DFT results

[DFT-HSE06] HfO2 (space group Pca21), F on O's site next to a vacancy of Hf (remark: F_O–v_Hf(-5) may not be converged; F_O–v_Hf can rearrange into a lower defect): metastable charge-state transition level (4-/5-) referenced to the VBM = 5.94 eV, metastable charge-state transition level (4-/5-) under the CBM = 0.15 eV